Calculated properties

rev-vdW-DF2 run on H2 surface species on NiSi(010) with Ni and Si in the outermost layer (axis lengths b < a < c) finished: shortest H-Ni distance (adsorbate H, surface Ni) = 1.72 angstrom, d(H–H) in the adsorbate = 0.82 angstrom
rev-vdW-DF2 run on atomic H adsorbed on Al/Ni-terminated NiAl(110) precovered with 6.4 Al(CH3) per nm², 0.94 nm² of surface per periodic cell finished: shortest H-Ni distance (adsorbate H, surface Ni) = 1.68 angstrom